Calculations on Nb/Ni(100) (single adatom) with RPBE yield a distance to the nearest Ni atom (at the easiest hop's saddle) of 2.17 Å, a height above the clean surface's outermost atom (at the easiest hop's saddle) of 1.49 Å, a Bader charge (at the easiest hop's saddle) of 0.84 e and a magnitude of its Hirshfeld spin moment (at the easiest hop's saddle) of 0.51 μB.